Simulation summary

ωB97X-D3(BJ) gives the gas-phase reaction Ti(CH3)Cl3 + HCOOH → Ti(HCOO)Cl3 + CH4 a 298 K reaction entropy at 1 bar of -31.5 J/(mol K) and a zero-point energy difference (products minus reactants) of 0.1 kJ mol⁻¹.
ωB97X-D3(BJ) gives the gas-phase reaction TiI4 + HBr → TiBrI3 + HI a 298 K reaction entropy at 1 bar of 13.9 J/(mol K) and a zero-point energy difference (products minus reactants) of -1.3 kJ mol⁻¹.
ωB97X-D3(BJ) gives the gas-phase reaction Ti(NH2)3I + NH3 → Ti(NH2)4 + HI a 298 K reaction entropy at 1 bar of 4.7 J/(mol K) and a zero-point energy difference (products minus reactants) of -15.0 kJ mol⁻¹.
ωB97X-D3(BJ) gives the gas-phase oxidative addition Cu(hfac) + HCl → CuH(hfac)Cl (hfac: hexafluoroacetylacetonate) (remark: a species has a lower, rearranged form; a species is a high-lying triplet, not what would really form) a 298 K reaction entropy at 1 bar of -117.3 J/(mol K) and a zero-point energy difference (products minus reactants) of -7.0 kJ mol⁻¹.
ωB97X-D3(BJ) predicts that the gas-phase reaction Nb(NH2)Cl4 + NH3 → Nb(NH2)2Cl3 + HCl has a 298 K reaction entropy at 1 bar of 2.6 J/(mol K) and a zero-point energy difference (products minus reactants) of -8.8 kJ mol⁻¹.
ωB97X-D3(BJ) predicts that the gas-phase abstraction Ru(EtCp)(dmpd) + F → Ru(cyclo[C(CHCH3)CHCHCHCH])(dmpd) + HF (dmpd: 2,4-dimethylpentadienyl) has a 298 K reaction entropy at 1 bar of 33.2 J/(mol K) and a zero-point energy difference (products minus reactants) of -14.0 kJ mol⁻¹.
ωB97X-D3(BJ) gives the gas-phase protolysis MoCp2Cl2 + HI → MoCpCl2I + CpH a 298 K reaction entropy at 1 bar of 55.8 J/(mol K) and a zero-point energy difference (products minus reactants) of 3.6 kJ mol⁻¹.
ωB97X-D3(BJ) predicts that the gas-phase ligand-exchange reaction TiH3Cl + BH3 → TiH4 + BH2Cl has a 298 K reaction entropy at 1 bar of -1.3 J/(mol K) and a zero-point energy difference (products minus reactants) of -3.7 kJ mol⁻¹.
ωB97X-D3(BJ) gives the gas-phase protolysis Nb((CH3)3CN)(N(CH3)2)3 + H2O2 → Nb((CH3)3CN)(N(CH3)2)2(OOH) + HN(CH3)2 a 298 K reaction entropy at 1 bar of 9.6 J/(mol K) and a zero-point energy difference (products minus reactants) of 5.6 kJ mol⁻¹.
ωB97X-D3(BJ) gives the gas-phase ligand exchange MoH3Cl + AlH3 → MoH4 + AlH2Cl a 298 K reaction entropy at 1 bar of -2.9 J/(mol K) and a zero-point energy difference (products minus reactants) of 1.7 kJ mol⁻¹.
ωB97X-D3(BJ) gives the gas-phase reaction RuOF4 + H2O2 → RuO(OOH)F3 + HF a 298 K reaction entropy at 1 bar of -12.3 J/(mol K) and a zero-point energy difference (products minus reactants) of -4.8 kJ mol⁻¹.
ωB97X-D3(BJ) predicts that gas-phase abstraction from SiH3N(CH3)2 by atomic fluorine to form SiH3N(CH2)(CH3) and HF has a 298 K reaction entropy at 1 bar of 26.9 J/(mol K) and a zero-point energy difference (products minus reactants) of -12.2 kJ mol⁻¹.
ωB97X-D3(BJ) gives the gas-phase reaction TiF4 + CH3OH → Ti(CH3O)F3 + HF a 298 K reaction entropy at 1 bar of 1.4 J/(mol K).
ωB97X-D3(BJ) gives the gas-phase reaction W(NH2)F5 + NH3 → W(NH2)2F4 + HF a 298 K reaction entropy at 1 bar of -9.7 J/(mol K) and a zero-point energy difference (products minus reactants) of -1.0 kJ mol⁻¹.
ωB97X-D3(BJ) gives the protonolysis reaction PtF6 + (CH3)2NNH2 → Pt(CH3N(CH3)NH)F5 + HF in the gas phase a 298 K reaction entropy at 1 bar of -10.5 J/(mol K) and a zero-point energy difference (products minus reactants) of -6.0 kJ mol⁻¹.
ωB97X-D3(BJ) predicts that the vapor-phase addition reaction between Ta((CH3)3CN)(N(CH3)2)3 and SiH4 that yields Ta((CH3)3CNH)(N(CH3)2)3(SiH3) has a 298 K reaction entropy at 1 bar of -151.5 J/(mol K) and a zero-point energy difference (products minus reactants) of 16.7 kJ mol⁻¹.
ωB97X-D3(BJ) (ωB97X-V for some structures) gives the gas-phase protolysis MoHCp(CO)3 + HCOOH → MoH(HCOO)(CO)3 + CpH a 298 K reaction entropy at 1 bar of 19.3 J/(mol K) and a zero-point energy difference (products minus reactants) of -5.5 kJ mol⁻¹.
ωB97X-D3(BJ) predicts that the gas-phase reaction Rh(C2H4)(acac) + H2S → RhH(C2H4)(acac)(SH) (acac: acetylacetonate) has a 298 K reaction entropy at 1 bar of -154.9 J/(mol K) and a zero-point energy difference (products minus reactants) of 10.0 kJ mol⁻¹.
ωB97X-D3(BJ) gives the gas-phase ligand-exchange reaction NbCl5 + Ga(CH3)3 → Nb(CH3)Cl4 + Ga(CH3)2Cl a 298 K reaction entropy at 1 bar of 15.0 J/(mol K) and a zero-point energy difference (products minus reactants) of 2.1 kJ mol⁻¹.
PBE0-D3(BJ) gives the gas-phase reaction [GaCl2(OAc)]2 → 2 GaCl2(OAc) (remark: not checked against measurements) an entropy of reaction, ΔS_rxn (T = 298 K, P = 1 bar) of 197 J/(mol K).
ωB97X-D3(BJ) gives the silylation channel of the gas-phase AlF3 + Si2Cl6 reaction leading to Al(SiCl3)F2 + SiCl3F a 298 K reaction entropy at 1 bar of 24.1 J/(mol K) and a zero-point energy difference (products minus reactants) of 0.6 kJ mol⁻¹.
ωB97X-D3(BJ) gives the gas-phase protolysis AlH(CH3)2 + HN(CH3)2 → AlH(N(CH3)2)(CH3) + CH4 a 298 K reaction entropy at 1 bar of -39.3 J/(mol K) and a zero-point energy difference (products minus reactants) of 0.0 kJ mol⁻¹.
ωB97X-D3(BJ) predicts that the protonolysis reaction PtF6 + HN(CH3)2 → Pt(N(CH3)2)F5 + HF in the gas phase (remark: spin-contaminated; a species has a lower, rearranged form) has a 298 K reaction entropy at 1 bar of -23.3 J/(mol K) and a zero-point energy difference (products minus reactants) of -12.9 kJ mol⁻¹.
ωB97X-D3(BJ) gives the oxidative addition reaction Pt(CH3)2(CO) + Cl2 → Pt(CH3)2Cl2(CO) in the gas phase a 298 K reaction entropy at 1 bar of -153.0 J/(mol K) and a zero-point energy difference (products minus reactants) of 7.9 kJ mol⁻¹.
ωB97X-D3(BJ) predicts that the gas-phase silylation BBr3 + Si2H6 → BBr2SiH3 + SiH3Br has a 298 K reaction entropy at 1 bar of 19.0 J/(mol K).
ωB97X-D3(BJ) gives the gas-phase ligand-exchange reaction Co(CH2CHCH2)(CO)3 + AlI3 → CoI(CO)3 + Al(CH2CHCH2)I2 a 298 K reaction entropy at 1 bar of 60.0 J/(mol K) and a zero-point energy difference (products minus reactants) of -10.9 kJ mol⁻¹.